Simulation summary

Within DFT (r2SCAN), amorphous Co<sub>68</sub>B<sub>32</sub> alloy (at.%) (remark: a learned potential made the glass) is found to have a harmonic heat capacity at 100 K of 0.216 kJ/(kg K), a harmonic heat capacity at 150 K of 0.320 kJ/(kg K), a harmonic heat capacity at 200 K of 0.390 kJ/(kg K), a harmonic heat capacity at 250 K of 0.437 kJ/(kg K), a harmonic heat capacity at 300 K of 0.469 kJ/(kg K) and a harmonic heat capacity at 400 K of 0.508 kJ/(kg K).

Within r2SCAN+rVV10, a-(SiO<sub>2</sub>)<sub>0.667</sub>(K<sub>2</sub>O)<sub>0.193</sub>(Na<sub>2</sub>O)<sub>0.14</sub> (remark: a learned potential made the glass) is found to have a harmonic heat capacity at 500 K of 0.939 kJ/(kg K) and a harmonic heat capacity at 600 K of 0.983 kJ/(kg K).

a-(SiO<sub>2</sub>)<sub>0.693</sub>(Y<sub>2</sub>O<sub>3</sub>)<sub>0.196</sub>(La<sub>2</sub>O<sub>3</sub>)<sub>0.111</sub> was studied in r2SCAN+rVV10 (remark: a learned potential made the glass), where its harmonic heat capacity at 500 K equals 0.621 kJ/(kg K) and its harmonic heat capacity at 600 K equals 0.650 kJ/(kg K).

a-(TiO<sub>2</sub>)<sub>0.22</sub>(TeO<sub>2</sub>)<sub>0.78</sub> was studied in r2SCAN+rVV10 (remark: a learned potential made the glass), where its harmonic heat capacity at 100 K equals 0.190 kJ/(kg K), its harmonic heat capacity at 150 K equals 0.270 kJ/(kg K), its harmonic heat capacity at 200 K equals 0.330 kJ/(kg K), its harmonic heat capacity at 250 K equals 0.375 kJ/(kg K), its harmonic heat capacity at 300 K equals 0.407 kJ/(kg K) and its harmonic heat capacity at 400 K equals 0.449 kJ/(kg K).

Within r2SCAN+rVV10, a-Ge<sub>31</sub>Te<sub>50</sub>Se<sub>19</sub> (at.%) (remark: a learned potential made the glass) is found to have a harmonic heat capacity at 500 K of 0.243 kJ/(kg K) and a harmonic heat capacity at 600 K of 0.244 kJ/(kg K).

Within r2SCAN+rVV10, a-(TiO<sub>2</sub>)<sub>0.936</sub>(La<sub>2</sub>O<sub>3</sub>)<sub>0.064</sub> (remark: a learned potential made the glass) is found to have a harmonic heat capacity at 100 K of 0.225 kJ/(kg K), a harmonic heat capacity at 150 K of 0.359 kJ/(kg K), a harmonic heat capacity at 200 K of 0.465 kJ/(kg K), a harmonic heat capacity at 250 K of 0.544 kJ/(kg K), a harmonic heat capacity at 300 K of 0.603 kJ/(kg K) and a harmonic heat capacity at 400 K of 0.679 kJ/(kg K).

Within DFT (r2SCAN), amorphous Co61B20Ti19 (remark: a learned potential made the glass) is found to have a harmonic heat capacity at 500 K of 0.499 kJ/(kg K) and a harmonic heat capacity at 600 K of 0.508 kJ/(kg K).

Within r2SCAN+rVV10, a-Si<sub>69</sub>H<sub>20</sub>N<sub>11</sub> (density 2.355 g/cm³) (remark: a learned potential made the glass) is found to have a harmonic heat capacity at 100 K of 0.283 kJ/(kg K), a harmonic heat capacity at 150 K of 0.452 kJ/(kg K), a harmonic heat capacity at 200 K of 0.591 kJ/(kg K), a harmonic heat capacity at 250 K of 0.699 kJ/(kg K), a harmonic heat capacity at 300 K of 0.781 kJ/(kg K) and a harmonic heat capacity at 400 K of 0.891 kJ/(kg K).